r²SCAN run on amorphous multicomponent oxide with In, Ga and Zn cations in a mole ratio of 2:1:3, O atom (bonded to 1 In and 3 Zn; 3.46 Å from the defect) at an O vacancy holding two H (charge 0; as two H on metals; the missing O was bonded to 1 Ga and 3 Zn; nearest metals Zn at 1.9 Å, Zn at 2.0 Å, Zn at 2.5 Å, Ga at 3.2 Å and Zn at 3.3 Å) (remark: not checked against measurements; a learned potential made the glass; with the core hole its sign may differ) finished: initial-state O 1s core-level binding energy shift relative to the O average in the defect-free film = -0.36 eV, initial-state ΔBE(O 1s) vs. the same atom without the defect = 0.04 eV
r²SCAN run on amorphous ternary oxide containing indium and gallium in a mole ratio of 2 to 1, O atom (bonded to 2 In and 1 Ga; 3.60 Å from the defect) at an O vacancy (charge +2; the missing O was bonded to 3 Ga; nearest metals Ga at 2.2 Å, Ga at 2.5 Å, Ga at 2.6 Å, Ga at 2.8 Å and Ga at 3.1 Å) (remark: not checked against measurements; a learned potential made the glass; the structure isn't a minimum in HSE06; without the cell's charged background, about 0.2 eV higher per unit of positive charge; with the core hole its sign may differ) finished: initial-state O 1s core-level binding energy shift relative to the O average in the defect-free film = -0.38 eV, initial-state ΔBE(O 1s) vs. the same atom without the defect = -0.67 eV
r²SCAN run on amorphous multicomponent oxide with In, Ga and Zn cations in a mole ratio of 2:3:1, O atom (bonded to 1 In and 2 Ga; 3.58 Å from the defect) at an O vacancy (charge +2; the missing O was bonded to 3 In; nearest metals In at 2.2 Å, In at 2.4 Å, In at 2.7 Å, Ga at 2.8 Å and Zn at 3.3 Å) (remark: not checked against measurements; a learned potential made the glass; without the cell's charged background, about 0.2 eV higher per unit of positive charge; with the core hole its sign may differ) finished: initial-state O 1s core-level binding energy shift relative to the O average in the defect-free film = -0.67 eV, initial-state ΔBE(O 1s) vs. the same atom without the defect = -0.23 eV
r²SCAN run on amorphous ternary oxide containing gallium and zinc in a mole ratio of 2 to 1, O atom (bonded to 1 Ga and 2 Zn; 3.71 Å from the defect) at interstitial H (charge -1; as a hydroxyl; nearest metals Ga at 2.4 Å, Zn at 2.7 Å, Ga at 2.8 Å, Ga at 3.0 Å and Ga at 3.0 Å) (remark: not checked against measurements; a learned potential made the glass; metals trap two of the electrons; without the cell's charged background, about 0.2 eV higher per unit of positive charge; with the core hole its sign may differ) finished: initial-state O 1s core-level binding energy shift relative to the O average in the defect-free film = -0.01 eV, initial-state ΔBE(O 1s) vs. the same atom without the defect = 0.06 eV
r²SCAN run on amorphous multicomponent oxide with In, Ga and Zn cations in a mole ratio of 1:4:1, O atom (bonded to 3 Ga; to 3 Ga and 1 Zn without the defect; 2.40 Å from the defect) at an O vacancy (charge +2; the missing O was bonded to 3 Ga; nearest metals Ga at 1.6 Å, Ga at 2.3 Å, Ga at 3.0 Å, Ga at 3.2 Å and Ga at 3.3 Å) (remark: not checked against measurements; a learned potential made the glass; includes a lasting rearrangement of the glass; without the cell's charged background, about 0.2 eV higher per unit of positive charge; with the core hole its sign may differ) finished: initial-state O 1s core-level binding energy shift relative to the O average in the defect-free film = 0.67 eV, initial-state ΔBE(O 1s) vs. the same atom without the defect = -0.07 eV
r²SCAN run on amorphous In-Ga oxide (In:Ga = 1:5), O atom (neighbours Ga at 1.87 Å (which has 4 O), Ga at 1.88 Å (5 O), Ga at 1.91 Å (5 O)), defect-free, quenched sample 7 (remark: not checked against measurements; a learned potential made the glass) finished: initial-state O 1s core-level binding energy shift relative to the O average in the defect-free film = 0.52 eV
r²SCAN run on amorphous In-Ga-Zn oxide (In:Ga:Zn = 3:2:1), O atom (bonded to 1 In, 1 Ga and 1 Zn; 2.96 Å from the defect) at an O vacancy (charge 0; the missing O was bonded to 2 In, 1 Ga and 1 Zn; nearest metals Ga at 1.5 Å, In at 2.1 Å, In at 2.6 Å, Zn at 2.9 Å and Zn at 3.0 Å) (remark: not checked against measurements; a learned potential made the glass; with the core hole its sign may differ) finished: initial-state O 1s core-level binding energy shift relative to the O average in the defect-free film = -0.12 eV, initial-state ΔBE(O 1s) vs. the same atom without the defect = -0.19 eV
r²SCAN run on amorphous ternary oxide containing gallium and zinc in a mole ratio of 1 to 2, O atom (bonded to 1 Ga and 3 Zn; 2.90 Å from the defect) at interstitial H (charge -1; as H on metal; nearest metals Ga at 1.6 Å, Zn at 1.7 Å, Zn at 2.8 Å, Ga at 3.1 Å and Zn at 3.4 Å) (remark: not checked against measurements; a learned potential made the glass; usually not the lowest form at this charge; includes a lasting rearrangement of the glass; without the cell's charged background, about 0.2 eV higher per unit of positive charge; with the core hole its sign may differ) finished: initial-state O 1s core-level binding energy shift relative to the O average in the defect-free film = 0.20 eV, initial-state ΔBE(O 1s) vs. the same atom without the defect = -0.14 eV
r²SCAN run on amorphous ternary oxide containing gallium and zinc in a mole ratio of 1 to 1, O atom (neighbours Ga at 1.79 Å (which has 4 O), Zn at 1.92 Å (4 O), Zn at 1.97 Å (4 O); 2.52 Å from the defect) at an O vacancy holding one H (charge -1; as H on metal; the missing O was bonded to 2 Ga and 1 Zn; nearest metals Ga at 1.2 Å, Ga at 1.8 Å, Zn at 2.1 Å, Ga at 3.4 Å and Ga at 3.7 Å) (remark: not checked against measurements; a learned potential made the glass; metals trap two of the electrons; without the cell's charged background, about 0.2 eV higher per unit of positive charge; with the core hole its sign may differ) finished: initial-state O 1s core-level binding energy shift relative to the O average in the defect-free film = -0.28 eV, initial-state ΔBE(O 1s) vs. the same atom without the defect = -0.83 eV
r²SCAN run on amorphous multicomponent oxide with In, Ga and Zn cations in a mole ratio of 1:3:6, O atom (bonded to 1 Ga and 3 Zn; 3.12 Å from the defect) at an O vacancy holding one H (charge +1; as H on metal; the missing O was bonded to 4 Zn; nearest metals Zn at 2.0 Å, Zn at 2.0 Å, Zn at 2.9 Å, Zn at 2.9 Å and Zn at 3.3 Å) (remark: not checked against measurements; a learned potential made the glass; without the cell's charged background, about 0.2 eV higher per unit of positive charge; with the core hole its sign may differ) finished: initial-state O 1s core-level binding energy shift relative to the O average in the defect-free film = 0.52 eV, initial-state ΔBE(O 1s) vs. the same atom without the defect = 0.09 eV
r²SCAN run on amorphous InGaZnO4, O atom (bonded to 1 Ga and 2 Zn; 2.80 Å from the defect) at an O vacancy with one H 2.1 Å away (charge -1; as H on metal; the missing O was bonded to 1 Ga and 2 Zn; the metals nearest to the vacant site are Zn at 1.4 Å, Ga at 1.6 Å, Zn at 2.8 Å, Zn at 3.4 Å and Zn at 3.6 Å) (remark: not checked against measurements; a learned potential made the glass; metals trap two of the electrons, and in HSE06 such forms are almost never as stable as charge +1; without the cell's charged background, about 0.2 eV higher per unit of positive charge; with the core hole its sign may differ) finished: initial-state O 1s core-level binding energy shift relative to the O average in the defect-free film = -0.46 eV, initial-state ΔBE(O 1s) vs. the same atom without the defect = -0.08 eV
r²SCAN run on amorphous ternary oxide containing indium and zinc in a mole ratio of 2 to 1, O atom (bonded to 4 In; 3.59 Å from the defect) at interstitial H (charge -1; as H on metal; nearest metals Zn at 1.7 Å, In at 2.1 Å, In at 2.2 Å, In at 3.0 Å and In at 3.0 Å) (remark: not checked against measurements; a learned potential made the glass; usually not the lowest form at this charge; without the cell's charged background, about 0.2 eV higher per unit of positive charge; with the core hole its sign may differ) finished: initial-state O 1s core-level binding energy shift relative to the O average in the defect-free film = -0.23 eV, initial-state ΔBE(O 1s) vs. the same atom without the defect = -0.04 eV